Ca2Be3SiAs2 in P63/mmc; hybrid DFT (HSE06); theoretical energy gap: 0.2 eV
LiAlS2 in I-42d; G₀W₀@r2SCAN, before the exciton; theoretical G0W0 band gap without excitonic effects: 5.55 eV
Al(OH)F2 in P1; DFT (r2SCAN); calculated density: 3.11 g cm⁻³; energy relative to competing phases: 10 meV/atom; cohesive energy of the solid: 5.04 eV per atom
RbMn4AsSe3 in Amm2; DFT (r2SCAN); formation energy per atom: -0.9 eV per atom
yttrium tantalum carbide YTa2C2 in R-3m; DFT (PBE); volume per atom: 15 Å^3/atom
BaTeSe in Ima2; mBJ; band gap calculated with the modified Becke–Johnson potential: 1.11 eV
Li4CrO2F3 in P2_1/m, double counting: following, kelvin: 600; PBEsol+DMFT at 600 K, paramagnetic; DMFT-calculated electronic gap of the paramagnet: 2.4 eV; largest dynamically screened local magnetic moment along a single axis in the paramagnetic phase (DMFT): 2.9 Bohr magnetons; largest instantaneous local magnetic moment along one axis from DMFT: 3.03 Bohr magnetons
AuBe5 in F-43m; DFT (r2SCAN); magnetic moment per atom: 0.0 Bohr magnetons per atom